First-principles data

[r2SCAN on HSE06 geometries] baddeleyite-type hafnium oxide, Sc_Hf-Cu_i pair, charge -1, spin 1/2, about C1 symmetry, nucleus: Sc with 7 O at 2.11 to 2.31 Å and 1 Cu at 2.58 Å, part of the defect, 2.58 Å from the atom with the most spin (remark: this charge is never the stable one): net spin on the atom (in its Voronoi cell) = 0.007 electrons